With r2SCAN, we obtain for As incorporated on the Ge sublattice (As(Ge)) (site 2 of 2) in Mo₁₂PtGe₃ in Pmmm, orthorhombic (1 in 6) a unit-cell parameter a of 4.947 Å, a length of lattice vector b of 4.952 Å, a length of lattice vector c of 9.895 Å, an average distance from the dopant site to its 12 nearest neighbors of 2.764 Å and a relative variation of the volume per atom of -0.019 %.